PBE gives a 2D slab of PtSiSe2TeS (space group Cm) (2 layers) a calculated smallest direct gap of 0.831 eV.

r²SCAN gives a sheet of WMoO6 (space group Pm) (1 layer) a calculated smallest direct gap of 2.478 eV.